crystal & system & method & remark & result \\
\hline
InGaZnO$_4$ (amorphous, low density, 5.24 g/cm³) & O atom (bonded to 4 In; 3.60 Å from the defect) at an O vacancy (charge +2; the missing O was bonded to 1 In and 2 Ga; nearest metals Ga at 1.9 Å, Ga at 2.2 Å, In at 2.7 Å, Ga at 3.2 Å and Zn at 3.5 Å) & HSE06 on r2SCAN geometries & such values missed their lab check; a learned potential made the glass & ¹⁷O C_Q 0.91 MHz \\
methyl-functionalized amorphous SiO$_2$ (model of SiOCH) with 2.8 Si-CH$_3$/nm² and 1.4 OH/nm² & reaction OH* + PhCOOH → C7H5O2* + H2O (PhCOOH = benzoic acid), 10 Pa gas pressure, 1.45 nm² cell & transition-state theory on HSE06-D3(BJ)//r2SCAN+rVV10 & r2SCAN+rVV10 missed its lab check on sticking probabilities; one patch of a glass that a learned potential made; the slab may have a lower form & Arrhenius activation energy referenced to the adsorbed state at 250 °C 1.10 eV; log10 k$_{fwd}$ (k$_{fwd}$ in s⁻¹, adsorbed reactant) at 250 °C 1.8; decadic logarithm of the reverse reaction rate constant, k in s⁻¹, at 250 °C 3.4; base-10 logarithm of the reactive sticking coefficient, 250 °C -8.2 \\
amorphous HfO$_2$ surface with an OH density of 6.7 nm⁻² & MoCl5 adsorbed on a full inhibitor layer of butanethiol (bound by BuSH + OH* → C4H9S* + H2O; 3.3 per nm²), 1.19 nm² surface unit cell & r2SCAN+rVV10 & one patch of a glass that a learned potential made & shortest distance from the molecule's Cl to the surface's H 2.17 Å; shortest Mo–S distance between the molecule and an inhibitor (Mo in the molecule, S in the inhibitor) 2.42 Å; vertical position of the precursor's Mo atom relative to the topmost non-hydrogen atom of the unperturbed layer, positive above -1.2 Å; net QTAIM (Bader) charge of the adsorbed species -0.41 e \\
CH$_2$CHCHCH$_2$O* → CH$_2$CHCHCH$_2$* + O* on Ru(0001) & - & rev-vdW-DF2 & this method missed its lab check & transition-state energy relative to the adsorbed reactant 0.67 eV \\
bare Si(100) p(2×2) surface with tilted dimers & surface Si atom (bonded to 3 Si, and to O of the adsorbate; 0.4 Å below the adsorbate-free surface's top heavy atom) beside intact adsorbed Mo(CO)6, surface coverage 0.85 nm⁻² & r2SCAN on r2SCAN+rVV10 geometries & at best metastable, as a reacted form is lower & Bader atomic charge q(Si) in the electronic ground state 0.15 e; q$_{Bader}$(Si) with the core hole (hole charge included) -0.60 e \\